Calculated properties

formula & symmetry & system & functional & volume [Å³/atom] \\
\hline
PdAuZn & Cm & (001) biaxial strain, ε = -2.25% & HSEsol & 14.6 \\
TaTiSn$_2$C$_4$ & P3m1 & - & DFT (LDA) & 14.5 \\
InZn & I41/amd & - & r2SCAN+D3(BJ)-ATM & 19.8 \\
GeSn$_6$C & P3m1 & (0001) biaxial strain, ε = +2.4% & DFT-r2SCAN & 29.7 \\